{"formula": "TiFeSi", "sg": "#62", "case": "neutral iron monovacancy, pure-element reservoirs, 24-atom supercell", "xc": "SevenNet-l3i5 (machine-learned potential)", "E_f [eV]": 1.46}
{"formula": "Mg2Pt5Au", "sg": "Pbam", "case": "neutral Mg-on-Pt antisite (site 2 of 3), 32-atom cell, from the pure elements", "xc": "PBEsol", "E_f [eV]": -0.80}
{"formula": "Hf2ZrPd9", "sg": "P4/mmm", "case": "neutral Pd vacancy (site 2 of 4), 24-atom cell, from the pure elements", "xc": "PET-MAD-S 1.6 (machine-learned potential)", "E_f [eV]": 2.37}
{"formula": "Sr2LaSbO6", "sg": "P21/c", "case": "neutral Sb vacancy, 40-atom cell, from the pure elements", "xc": "PBEsol", "remark": "doubtful: the cell isn't fully relaxed", "E_f [eV]": 12.83}
{"formula": "barium sulfate (BaSO4)", "sg": "#62", "case": "neutral sulfur monovacancy, pure-element reservoirs, 48-atom supercell", "xc": "r²SCAN", "E_f [eV]": 13.82}
{"formula": "MgZn3SSe3", "sg": "Cm", "case": "neutral Mg vacancy, 32-atom cell, from the pure elements", "xc": "r2SCAN+SOC", "remark": "doubtful: it includes the strain energy of another functional's geometry", "E_f [eV]": 5.39}
{"formula": "SrZr2Pt2", "sg": "#139", "case": "neutral native strontium interstitial, pure-element reservoirs, 25-atom supercell", "xc": "PBEsol", "E_f [eV]": 3.45}
{"formula": "RbAlS2", "sg": "#5", "case": "neutral sulfur monovacancy (4-fold site), pure-element reservoirs, 32-atom supercell", "xc": "PET-OMat-S+D3(BJ) (machine-learned potential)", "E_f [eV]": 3.60}